Simulation summary

Task: estimate the ωB97M-V/SMD//B3LYP-D4 with 12 explicit outer waters result for the aqueous [PtCl2(OH)4]²⁻ ion (octahedral, singlet).
Answer: intrinsic atomic orbital charge summed over the explicit outer waters -0.56 e